compound, system, theory, remark, d_min(P-Mo) [Å], Bader charge q_B of the P impurity [e], additional expansion perpendicular to the boundary plane vs. the clean boundary [Å]
P in the Σ11 (332) symmetric grain boundary with a [1-10] tilt axis in bcc Mo, "solute in interstitial positions, 4.3 per nm² of boundary area", r2SCAN, the solute changed the boundary's structure, 2.28, -1.11, 0.51